DFT results

| formula | symmetry | system | functional | remark | result |
|---|---|---|---|---|---|
| Se2Te | C2 | at 8 GPa | PET-OMat-S+D3(BJ) (machine-learned potential) | - | volume 22.5 Å³/atom |
| OTi2Zr | Cmmm | - | LAK | - | density of states within about 0.2 eV of the Fermi level 0.534 states/eV per atom; mean Fermi velocity 3.271 10⁵ m/s |
| CrMo2O6V | R3 | at 4 GPa | HSE06 | - | density of states within about 0.2 eV of the Fermi level 0.273 states/eV per atom |
| Hf2Si6Ta | C222 | - | SevenNet-0 (machine-learned potential) | - | bulk modulus 147 GPa |
| PbS4Sn2Zn | Cm | - | PET-MAD-S 1.6 (machine-learned potential) | - | energy of formation -0.62 eV/atom |
| Cl2F4GaTl | C2/m | - | PET-MAD-S 1.6 (machine-learned potential) | - | shear modulus (Hill average) 23.42 GPa; Young's modulus (Hill average) 57.35 GPa; highest zone-centre vibration of the computed cell 513.8 cm⁻¹; Poisson's ratio (Hill average) 0.225; longitudinal speed of sound in a polycrystal 3.497 km/s; transverse speed of sound in a polycrystal 2.085 km/s |
| Br2Cl2F4KRb3 | Amm2 | - | WC | - | calculated band gap 2.48 eV |
| Ge3PbSi3Sn | Pm | (001)-plane biaxial strain: +1.6% | WC | - | energy relative to the unstrained cell 4.522 meV/atom; mean in-plane stress, positive in tension 1.873 GPa |
| SrAlPdGe2 | I-4m2 | - | PBEsol | without LO-TO splitting | top optical phonon 298 cm-1 |
| Fr2Ag3Cl5 | C2/m | - | DD-r2SCANH | - | calculated smallest direct gap 5.344 eV |
| SrZrPd2 | P4/mmm | -1% biaxial strain in the (001) plane | PBEsol+DMFT | - | largest lasting moment of a d shell in the paramagnet 0.000 μB; largest instantaneous moment of a d shell 0.696 μB; mass enhancement of the quasiparticles 1.005 |
| Ge2HfO8Ti | I-4 | at 4 GPa | PBEsol+DMFT | - | largest lasting moment of a d shell in the paramagnet 0.028 μB; largest instantaneous moment of a d shell 1.151 μB |